{"compound": "clean w-ZnO(10-10)", "system": "ligand transfer O* + PF5 → O-PF4* + F*, which hands F to a top Zn atom (originally bonded to 3 O), simulation cell with a 1.34 nm² cross-section parallel to the surface", "method": "transition-state theory on r2SCAN+rVV10", "remark": "not checked against measurements", "log10 of the rate constant of crossing the barrier in s⁻¹ (from the adsorbed state, 150 °C)": 7.7, "log10 of the rate constant of crossing the barrier in s⁻¹ (from the adsorbed state, 250 °C)": 8.8, "log10 of the rate constant of crossing the barrier in s⁻¹ (from the adsorbed state, 350 °C)": 9.5}
{"compound": "the reaction CHCCH* → CHCC* + H* on Al/Ru-terminated RuAl(110)", "method": "r2SCAN+rVV10//rev-vdW-DF2", "remark": "the same calculation in rev-vdW-DF2 missed its lab check; the slab's lower magnetic state isn't used", "activation barrier from the adsorbed reactant [eV]": 0.56}